Calculated properties

Compound; Symmetry; System; Theory; Volume [Å³ per atom]
InAl₃PSb₃; R3m, No. 160; -; DFT (PBEsol); 28.3
KPbTa₂O₆; Fm-3m, No. 225; uniaxially strained by -2% along [110]; SevenNet-0 (machine-learned potential); 13.3